We ran r2SCAN+rVV10 on phosphorus in an interstitial position ($\mathrm{P_{i}}$) in cristobalite-like germanium diselenide (space group I-42d, #122) (remark: the guest may have taken a host atom's site) and found that its closest phosphorus–selenium distance, charge state +1 is 2.25 Å.